Calculated properties

Si-site Al (AlSi) in La$_{3}$Pd$_{2}$Si$_{2}$N$_{3}$ [I4/mmm] (1 in 10) was studied in r²SCAN, where its electronic density of states near the Fermi level (within about 0.4 eV) equals 0.319 states/eV per atom.
A neutral missing Ba atom (VBa) in Ba$_{2}$HfFeO$_{6}$ [Fm-3m] (30-atom cell) was studied in r2SCAN+rVV10, where its electronic density of states near the Fermi level (within about 0.4 eV) equals 0.148 states/eV per atom, its spin polarization ratio near the Fermi energy equals 68.68 %, its total spin moment m$_{s}$ of the cell equals 10 μB and its maximum spin magnetic moment on a single atom equals 3.163 μB.
A neutral missing Ti atom (VTi) (site 2 of 2) in HfTi$_{4}$C$_{5}$ [I4/mmm] (50-atom cell) was studied in r²SCAN (remark: doubtful: the cell's symmetry or starting geometry may have kept it from a lower structure), where its electronic density of states near the Fermi level (within about 0.4 eV) equals 0.211 states/eV per atom.
A neutral missing Ti atom (VTi) (site 2 of 2) in Ti$_{6}$C$_{5}$O [C2/m] (36-atom cell) was studied in DFT-LDA, where its electronic density of states near the Fermi level (within about 0.4 eV) equals 0.242 states/eV per atom.
Cu-site Sc (ScCu) in Ba$_{2}$CuO$_{3}$ [Immm] (1 in 5) was studied in HISS (remark: doubtful: a missing or small moment may come from starting with too little spin, or none), where its electronic density of states near the Fermi level (within about 0.4 eV) equals 0.100 states/eV per atom.
A neutral Al antisite on the Ga site (AlGa) in Ti$_{2}$Ir$_{2}$Co$_{2}$GaAl [P-4m2] (32-atom cell) was studied in r²SCAN, where its electronic density of states near the Fermi level (within about 0.4 eV) equals 0.295 states/eV per atom, its spin polarization ratio near the Fermi energy equals 95.01 %, its total spin moment m$_{s}$ of the cell equals 8 μB and its maximum spin magnetic moment on a single atom equals 1.249 μB.
Within r²SCAN, CoNiCu$_{2}$ [R3m] is found to have an electronic density of states near the Fermi level (within about 0.4 eV) of 0.695 states/eV per atom, a spin polarization ratio near the Fermi energy of -60.11 % and a maximum spin magnetic moment on a single atom of 1.901 μB.
Ti$_{5}$Se$_{4}$ [I4/m] was studied in GAM, where its electronic density of states near the Fermi level (within about 0.4 eV) equals 0.729 states/eV per atom.
Within r2SCAN+rVV10, CrRh$_{7}$ [Fm-3m] is found to have an electronic density of states near the Fermi level (within about 0.4 eV) of 1.078 states/eV per atom, a spin polarization ratio near the Fermi energy of 15.37 % and a maximum spin magnetic moment on a single atom of 2.952 μB.
Within r²SCAN, a neutral Zn interstitial in PdNiZn5 [P4/mmm] (28-atom cell) is found to have an electronic density of states near the Fermi level (within about 0.4 eV) of 0.322 states/eV per atom.
Sn-site Sb (SbSn) in antiperovskite Yb$_{3}$SnO (1 in 8) was studied in BEEF-vdW (remark: doubtful), where its electronic density of states near the Fermi level (within about 0.4 eV) equals 0.079 states/eV per atom.
Within DFT-LDA, B-site Ga (GaB) in SrPt$_{2}$B [P3$_{2}$12] (1 in 9) is found to have an electronic density of states near the Fermi level (within about 0.4 eV) of 0.358 states/eV per atom.
Within r2SCAN+SOC, Ta-site Cu (CuTa) (site 2 of 2) in TaIr [Pmma] (1 in 12) is found to have an electronic density of states near the Fermi level (within about 0.4 eV) of 0.686 states/eV per atom.
The neutral O self-interstitial (O$_\text{i}$) in MgAuSe$_{2}$O$_{6}$ [P-1] (30-atom cell) was studied in r2SCAN-L (remark: doubtful: the average over energy may be far from the value at the Fermi level itself, and can even change the other way), where its electronic density of states near the Fermi level (within about 0.4 eV) equals 0.119 states/eV per atom.
Within HSE, P substituting for Sb in Ba2MgSbO6 [Fm-3m] (1 in 4) (remark: doubtful: the average over energy may be far from the value at the Fermi level itself, and can even change the other way) is found to have an electronic density of states near the Fermi level (within about 0.4 eV) of 0.471 states/eV per atom.
Y-site La (LaY) in YTaN$_{2}$ [R-3m] (1 in 7) was studied in HSE, where its electronic density of states near the Fermi level (within about 0.4 eV) equals 0.282 states/eV per atom.